DFT results

* Ta_Hf–V_S complex in free-standing monolayer 1T-HfS2: dielectric-dependent range-separated hybrid r2SCAN (remark: a further charge may be stable) preferred charge state when the Fermi level lies at the middle of the band gap 2 e, most positive stable charge state 2 e, minimum stable charge state -1 e